{"compound": "tetragonal Ag4Au3Bi4Cu", "space_group": "I-42m, No. 121", "method": "MACE-MPA-0 (machine-learned potential)", "remark": "without LO-TO splitting", "highest-frequency Γ mode without LO–TO splitting [cm-1]": 124}
{"compound": "orthorhombic lithium hydrosulfide", "space_group": "Ama2, No. 40", "method": "LDA", "static relative permittivity": 6.3}
{"compound": "tetragonal As2AuCoPd2", "space_group": "P-4m2, No. 115", "method": "PET-OMat-S (machine-learned potential)", "atomic volume [Å3/atom]": 16.0}
{"compound": "trigonal Ba2CaTe3", "space_group": "P-3m1, No. 164", "method": "PET-OMat-S (machine-learned potential)", "elastic tensor component C44 [GPa]": 24.38, "ν (Hill average)": 0.255, "longitudinal acoustic velocity (polycrystalline average) [km s⁻¹]": 3.381, "transverse wave speed cT in a polycrystalline solid [km s⁻¹]": 1.938, "θD^el [K]": 186.8}
{"compound": "tetragonal Mo5Sb2Ti", "space_group": "P-4m2, No. 115", "system": "at the lattice parameters of TiV5Sb2", "method": "HSEsol", "DOS within ~0.2 eV of EF [states/eV per atom]": 0.378}
{"compound": "CuAu-ordered Ga0.5Al0.5As", "method": "SCAN+rVV10", "theoretical direct gap Eg,dir [eV]": 1.391}
{"compound": "rhombohedral Al4CuRu", "space_group": "R-3m, No. 166", "method": "PBEsol+DMFT", "theoretical band gap Eg [eV]": 0.00}
{"compound": "orthorhombic Sc2TiZn3", "space_group": "Cmmm, No. 65", "method": "MACE-MPA-0 (machine-learned potential)", "shear modulus (VRH average) [GPa]": 41.33, "Young's modulus E in the Hill approximation [GPa]": 104.0, "ν (Hill average)": 0.258, "longitudinal acoustic velocity (polycrystalline average) [km s⁻¹]": 4.879, "transverse wave speed cT in a polycrystalline solid [km s⁻¹]": 2.785, "θD^el [K]": 356.0}
{"compound": "tetragonal GaGeV4", "space_group": "P4/mmm, No. 123", "method": "MACE-MPA-0 (machine-learned potential)", "elastic tensor component C44 [GPa]": 98.42, "ν (Hill average)": 0.316, "longitudinal acoustic velocity (polycrystalline average) [km s⁻¹]": 6.291, "transverse wave speed cT in a polycrystalline solid [km s⁻¹]": 3.263, "θD^el [K]": 453.1}
{"compound": "ScAgZnAl", "space_group": "F-43m", "method": "HSE06", "ν (Hill average)": 0.321, "longitudinal acoustic velocity (polycrystalline average) [km s⁻¹]": 4.906, "transverse wave speed cT in a polycrystalline solid [km s⁻¹]": 2.519, "θD^el [K]": 325.3}
{"compound": "Ga5Al2P3Sb4", "space_group": "R3m", "system": "+3% biaxial strain in the (0001) plane, other dimensions held", "method": "PET-OMAD-S (machine-learned potential)", "remark": "without LO-TO splitting", "highest-frequency Γ mode without LO–TO splitting [cm-1]": 407}
{"compound": "orthorhombic AuClS2", "space_group": "C222_1, No. 20", "method": "r2SCAN+D3(BJ)", "E_f [eV atom⁻¹]": -0.26}
{"compound": "tetragonal AgLiSi2Sr", "space_group": "I-4m2, No. 119", "method": "PBEsol", "resistivity–mean free path product in the basal plane [10⁻¹⁶ Ω m²]": 17.59, "ρ0 × λ (∥ c) [10⁻¹⁶ Ω m²]": 12.91, "ν (Hill average)": 0.217, "longitudinal acoustic velocity (polycrystalline average) [km s⁻¹]": 5.202, "transverse wave speed cT in a polycrystalline solid [km s⁻¹]": 3.128, "θD^el [K]": 383.4}
{"compound": "rhombohedral ordered Sn0.1Si0.4Ge0.5", "space_group": "R3m, No. 160", "method": "r2SCAN", "softest optical mode frequency at q = 0 (negative if unstable) [cm-1]": 46.09}
{"compound": "triclinic ordered Zn0.5Cd0.5AlBr4", "space_group": "P1, No. 1", "method": "HSE06+D3(BJ)", "softest optical mode frequency at q = 0 (negative if unstable) [cm-1]": 31.31}
{"compound": "hexagonal ordered W0.5Mo0.5Ru3", "space_group": "P-6m2, No. 187", "method": "GAM", "atomic volume [Å3/atom]": 14.2}